Simulation summary

| crystal | space group | case | theory | result |
|---|---|---|---|---|
| C-type lanthana | - | As_La, site 8a, first coordination shell 6 × O, average site–O distance 2.45 Å | r²SCAN | r_min(As–O), charge state q = +2 1.70 Å; As dopant offset from the lattice site at q = +2 0.64 Å; r_min(As–O), charge state q = 0 1.82 Å; As dopant offset from the lattice site at q = 0 0.54 Å |
| rhombohedral perovskite LAO | - | Asᵢ | DD-RSH-CAM | r_min(As–O), charge state q = +3 1.82 Å; r_min(As–O), charge state q = +1 2.03 Å; r_min(As–O), charge state q = -1 1.78 Å |
| zircon-type ZrSiO₄ | - | Asᵢ | HSE | r_min(As–O), charge state q = +5 1.64 Å; r_min(As–O), charge state q = +1 1.95 Å; r_min(As–O), charge state q = -1 2.01 Å; r_min(As–Si), charge state q = -3 2.22 Å |
| PZT 50/50 | No. 160 | As_O, occupying Wyckoff position 9b, surrounded by 1 zirconium, 1 titanium and 1 lead atoms at 2.19 Å on average | HSE | r_min(As–O), charge state q = +7 1.69 Å; As dopant offset from the lattice site at q = +7 2.74 Å |